- trigonal indium scandium nitride In₂ScN₃ (space group P3̄m1, No. 164): PBEsol cell volume per atom 12.1 Å³/atom
- tetragonal In₂AlSb₂As (space group I4̄m2, No. 119): PBEsol single-crystal elastic constant C44 32.17 GPa, Poisson's ratio (Voigt–Reuss–Hill average) 0.287, Vickers hardness (empirical model) 3.739 GPa, polycrystalline longitudinal elastic wave velocity vl 3.994 km/s, polycrystalline transverse sound velocity 2.183 km/s, Debye temperature derived from elastic moduli 231.7 K